First-principles data

formula & case & functional & remark & harmonic O-H stretch wavenumber [cm-1] & O-H bond length [Å] & Bader charge of H [e] \\
\hline
H_i in a-InGaZnO$_4$ (quench rate 270 K/ps) & q = +1, hydroxyl site: O coordinated by Ga (1.93 Å), Ga (2.05 Å), In (2.57 Å), next O 2.33 Å away from H & DFT (r2SCAN) & a learned potential made the glass; this method's wavenumbers just missed their lab check & 3484 & 0.982 & 0.62 \\